DFT results

| Compound | Case | Method | Remark | Cu–O bond length [Å] | Cu–N bond length [Å] | Minimum adsorbate–substrate bond length d(Cu–O) [Å] | Longest Cu–O bond length to the surface [Å] | Height along the surface normal, measured from the adsorbate-free slab's topmost heavy atom [Å] |
|---|---|---|---|---|---|---|---|---|
| α-cristobalite SiO2(101) slab with single (Q3) silanols at a coverage of 4.9 nm⁻² | Cu atom (in C5H12CuNO; bonded to O and N, and to 2 O of the surface) of the adsorbed product of the step O-H* + Cu(dmap)2 → O-Cu(dmap)* + Hdmap (dmap = 1-dimethylamino-2-propoxo), coverage = 0.61/nm2 | r2SCAN+rVV10 | the product may have lower forms | 1.87 | 2.04 | 1.84 | 2.24 | 0.5 |